DFT results

According to PET-OMat-S+D3(BJ) (machine-learned potential), monoclinic Sn₇GeAs₈Se₈ in P2 has a shear modulus (Hill average) of 13.94 GPa, a Young's modulus (Hill average) of 35.30 GPa, a highest zone-centre vibration of the computed cell of 275.6 cm⁻¹, an energy of mixing from GeAsSe and SnAsSe in the Pnna structure of 3.511 meV/atom and a Poisson's ratio (Hill average) of 0.266.

According to PET-OMAD-S (machine-learned potential), monoclinic Sr₂PdTeO₆ in C2/m has a shear modulus (Hill average) of 41.88 GPa, a Young's modulus (Hill average) of 111.7 GPa, a Poisson's ratio (Hill average) of 0.333, a longitudinal speed of sound in a polycrystal of 5.282 km/s, a transverse speed of sound in a polycrystal of 2.642 km/s and an elastic Debye temperature of 366.2 K.

At the PET-MAD-S 1.6 (machine-learned potential) level, Na2BF5 in I41/amd shows a shear modulus (Hill average) of 18.57 GPa, a Young's modulus (Hill average) of 47.64 GPa, an elastic constant C11 of 54.62 GPa, an elastic constant C12 of 24.40 GPa, an elastic constant C13 of 28.37 GPa and an elastic constant C33 of 57.94 GPa.

According to MACE-MPA-0 (machine-learned potential), ZrPtPd2 in Cmcm has a shear modulus (Hill average) of 77.99 GPa, a Young's modulus (Hill average) of 205.6 GPa, a Poisson's ratio (Hill average) of 0.318, a longitudinal speed of sound in a polycrystal of 4.835 km/s, a transverse speed of sound in a polycrystal of 2.496 km/s and an elastic Debye temperature of 326.5 K.

At the PET-OMAD-S (machine-learned potential) level, trigonal RbPbTlBr₆ in P312 shows a shear modulus (Hill average) of 3.86 GPa, a Young's modulus (Hill average) of 10.42 GPa, an elastic constant C11 of 20.49 GPa, an elastic constant C12 of 14.95 GPa, an elastic constant C13 of 7.68 GPa and an elastic constant C33 of 11.87 GPa.

According to MACE-MPA-0 (machine-learned potential), hexagonal Ni₃In₂Au in P6/mmm has a shear modulus (Hill average) of 39.53 GPa, a Young's modulus (Hill average) of 105.1 GPa, an elastic constant C11 of 157.2 GPa, an elastic constant C12 of 89.61 GPa, an elastic constant C13 of 59.65 GPa and an elastic constant C33 of 193.7 GPa.

According to PET-OMat-S (machine-learned potential), tetragonal Ca₂La₄PdPt₅ in I4/mmm has a shear modulus (Hill average) of 22.61 GPa, a Young's modulus (Hill average) of 61.22 GPa, a highest zone-centre vibration of the computed cell of 195.8 cm⁻¹, an energy of mixing from CaLa2Pd3 and CaLa2Pt3 in the P4/mmm structure of -2.002 meV/atom, a Poisson's ratio (Hill average) of 0.354 and a longitudinal speed of sound in a polycrystal of 3.166 km/s.

According to PET-MAD-S 1.6 (machine-learned potential), tetragonal V₄MoAl in P4/mmm has a shear modulus (Hill average) of 55.24 GPa, a Young's modulus (Hill average) of 148.0 GPa, an elastic constant C11 of 223.9 GPa, an elastic constant C12 of 123.1 GPa, an elastic constant C13 of 118.0 GPa and an elastic constant C33 of 218.8 GPa.

At the PET-OMat-S (machine-learned potential) level, rhombohedral Hg₂Zn₃SSe₄ in R3m shows a shear modulus (Hill average) of 21.13 GPa, a Young's modulus (Hill average) of 55.62 GPa, an elastic constant C11 of 81.23 GPa, an elastic constant C12 of 34.58 GPa, an elastic constant C13 of 31.81 GPa and an elastic constant C33 of 95.31 GPa.

At the PET-OMat-S (machine-learned potential) level, orthorhombic YAu₄In in Cmmm shows a shear modulus (Hill average) of 25.42 GPa, a Young's modulus (Hill average) of 70.18 GPa, a Poisson's ratio (Hill average) of 0.381, a longitudinal speed of sound in a polycrystal of 3.114 km/s, a transverse speed of sound in a polycrystal of 1.368 km/s and an elastic Debye temperature of 168.8 K.

At the PET-OMAD-S (machine-learned potential) level, hexagonal Lu₄SnC₂Sb in P-6m2 shows a shear modulus (Hill average) of 52.25 GPa, a Young's modulus (Hill average) of 129.9 GPa, an elastic constant C11 of 153.1 GPa, an elastic constant C12 of 47.33 GPa, an elastic constant C13 of 50.21 GPa and an elastic constant C33 of 156.3 GPa.

At the PET-OMAD-S (machine-learned potential) level, tetragonal AlGaTe₅ in I-4 shows a shear modulus (Hill average) of 21.05 GPa, a Young's modulus (Hill average) of 47.92 GPa, a highest zone-centre vibration of the computed cell of 308.7 cm⁻¹, an energy of mixing from Ga2Te5 and Al2Te5 in the I4/m structure of 0.898 meV/atom, a Poisson's ratio (Hill average) of 0.139 and a longitudinal speed of sound in a polycrystal of 2.948 km/s.